Simulation summary

ZnSn2MgO4 [I4mm]; PBE+D3; atomic volume: 17.4 Å³ per atom
PbF2 [Fm-3m], +1.5% biaxial strain in the (111) plane; GGA-PBEsol; lowest zone-center optical phonon frequency (negative if imaginary): 95.14 1/cm; mean electronic dielectric constant ε∞: 3.385; long-wavelength refractive index n∞ averaged over polarisation directions: 1.840; birefringence Δn (ne − no): 0.004; vs lab value: unstrained PbF2 (cubic, Fm-3m): refractive index = 1.7649 (single crystal, at 600 nm); unstrained PbF2 (fluorite, Fm-3m): electronic permittivity = 2.9 (approximate value)
CsGeIBr2 [P4/mmm]; PET-OMAD-S (machine-learned potential); formation enthalpy: -1.15 eV/atom
Ti2ZrHfS8 [P3m1]; PET-MAD-S 1.6+D3(BJ) (machine-learned potential) (remark: without LO-TO splitting); highest-frequency Γ mode without LO–TO splitting: 379 1/cm
cubic TiBaO3, +1.6% isotropic strain within the (001) plane; GGA-PBE; strain energy: 5.590 meV atom⁻¹; average in-plane normal stress (+ tensile, − compressive): 4.605 GPa
CuAgRbBr4 [P4_2/mmc], -1% isotropic strain within the (100) plane; RPBE; strain energy: 0.414 meV atom⁻¹; average in-plane normal stress (+ tensile, − compressive): -0.218 GPa
NiPSe3 [R3], -1.5% isotropic strain within the (0001) plane; rev-vdW-DF2 (remark: doubtful: the gap is so narrow that the bands may be inverted); directional harmonic mean hole mass ⟨1/mh*⟩⁻¹: 0.853 m₀
Ta3PbC2Ge2 [Cmm2]; MS2 (remark: doubtful: it includes the strain energy of another functional's geometry); formation enthalpy: 0.58 eV/atom
paraelectric hexagonal MnYO3, +2% isotropic strain within the (10-10) plane; GGA-PBE (remark: doubtful: the cells may differ in a second way, such as a distortion that only some of them made, so their differences needn't come from the stated change); average nearest-neighbor distance: 1.997 Å; maximum first-shell bond length around manganese: 2.312 Å
NiPdSi [P-62m], +4.5% uniaxial strain parallel to [0001]; GGA-PBE; density of states within about 0.2 eV of the Fermi energy: 0.270 states/eV per atom
Ga2Al2P3As [Pm], -1.6% uniaxial strain parallel to [100]; GGA-PBEsol; directional harmonic mean hole mass ⟨1/mh*⟩⁻¹: 0.308 m₀; strain energy: 2.748 meV atom⁻¹; applied uniaxial stress (σ > 0 for tension): -2.566 GPa
ReMoS4, 2D sheet, biaxially strained in plane by +1%; PET-OMAD-S (machine-learned potential) (remark: without LO-TO splitting); highest-frequency Γ mode without LO–TO splitting: 404 1/cm